Q: What does HSE06-D3(BJ)//r²SCAN+rVV10 give for the reaction Si (adatom) + Ge (top layer) → Si (top layer) + Ge (adatom) (incorporation of an adatom) on clean germanium-terminated silicon (001) surface, 2×1 (periodic surface cell, 2.36 nm²) (remark: not checked against measurements)?
A: The incorporation energy (negative if favourable) is -0.28 eV.

Q: What does rev-vdW-DF2//r²SCAN+rVV10 give for the reaction Sn (adatom) + Si (top layer) → Sn (top layer) + Si (adatom) (incorporation of an adatom) on clean silicon (001) 2×1 surface under an equibiaxial in-plane strain of −3.0% (periodic surface cell, 2.22 nm²) (remark: not checked against measurements)?
A: The incorporation energy (negative if favourable) is 0.28 eV.

Task: estimate the rev-vdW-DF2//r²SCAN+rVV10 result for the reaction As (adatom) + Si (top layer) → As (top layer) + Si (adatom) (incorporation of an adatom) on clean silicon (001) 2×1 surface under an equibiaxial in-plane strain of −3.0% (periodic surface cell, 2.22 nm²) (remark: not checked against measurements).
Answer: incorporation energy (negative if favourable) -0.42 eV

Task: estimate the rev-vdW-DF2//r²SCAN+rVV10 result for the reaction Al (adatom) + Ga (top layer) → Al (top layer) + Ga (adatom) (incorporation of an adatom) on clean GaN (11-20) facet (periodic surface cell, 1.14 nm²) (remark: not checked against measurements; includes a rearrangement of the surface).
Answer: incorporation energy (negative if favourable) -1.73 eV

Q: What does HSE06-D3(BJ)//r²SCAN+rVV10 give for the reaction N (adatom) + Si (top layer) → N (top layer) + Si (adatom) (incorporation of an adatom) on clean silicon (001) 2×1 surface under an equibiaxial in-plane strain of −1.5% (periodic surface cell, 2.29 nm²) (remark: not checked against measurements)?
A: The incorporation energy (negative if favourable) is -0.57 eV.